Formula	Space group	System	Method	Nuclear quadrupole coupling constant (NQCC) of gallium-69 [MHz]	Nuclear quadrupole coupling asymmetry η	Atomic spin population (Voronoi partitioning) [electrons]	Atomic s spin population ρs (PAW sphere) [electrons]	l = 1 component of the spin population in the atom's PAW sphere [electrons]	Integrated d spin density inside the atomic PAW sphere [electrons]
wurtzite GaN	#186	V_Ga–B_Ga complex, charge -1, spin 1, about C1 symmetry, nucleus: Ga with 4 N at 1.92 to 1.96 Å, 5.26 Å from the atom with the most spin	DFT-HSE06	12.4	0.20	-0.005	-0.006	-0.011	0.009